At the CCSD(T)//ωB97X-D3(BJ) level, the gas-phase reaction e + LuI → I⁺ + Lu + 2e (remark: not checked against measurements; includes a large, rough spin-orbit shift; an atom's spin-orbit lowering may be too small) shows an E_th (thermochemical, 0 K) of 14.26 eV.
According to DFT-r2SCAN, magnesium-doped ZrO2 in the polar Pca2_1 phase, Mg on 3.12% of cation sites with compensating V_O on 1.56% of O sites ((111) film, ε_xx = ε_yy = -1%, single SQS cell (Zr31MgO63)) (remark: not checked against measurements) has an average clamped static dielectric constant of 25.0, a static relative permittivity ε_r along the film normal at constant strain of 26.1, a mean optical dielectric constant of 4.96, a static dielectric constant along the long a axis at fixed strain of 21.1, a low-frequency dielectric constant along [010], clamped cell of 26.3 and a clamped static relative permittivity along the polar axis c of 27.7.